Computed values

hexagonal NiCu (P$\bar{6}$m2) / revPBE (remark: doubtful: it includes the strain energy of another functional's geometry) / energy relative to the P4/mmm structure: -31.78 meV/atom
tetragonal Ba$_{2}$ZrTiO$_{6}$ (P4/mmm), Pmm2 starting configuration / DFT (r2SCAN) / energy relative to the P4/mmm structure: 0.00 meV/atom
rhombohedral Ca$_{2}$ZrTiO$_{6}$ (R3m) / revTPSS (remark: doubtful: it includes the strain energy of another functional's geometry) / energy relative to the P4/mmm structure: -35.18 meV/atom
tetragonal Sr$_{2}$ZrTiO$_{6}$ (I4/m) / DFT (r2SCAN) (remark: doubtful: it includes the strain energy of another functional's geometry) / energy relative to the P4/mmm structure: -35.44 meV/atom